Simulation summary

PBEsol on HSE06 geometries run on monoclinic HfO2 (space group P21/c), Al on Hf's site next to W on Hf's site, charge 0, spin 1/2, about C1 symmetry, nucleus: O with 1 W at 1.99 Å and 2 Hf at 2.09 to 2.15 Å, 1.99 Å from the atom with the most spin finished: isotropic ¹⁷O hyperfine coupling a = -0.15 MHz, axial ¹⁷O hyperfine coupling b (A∥ = a + 2b) = -4.27 MHz, quadrupole coupling eQVzz/h of ¹⁷O = -2.59 MHz, net spin on the atom (in its Voronoi cell) = 0.035 electrons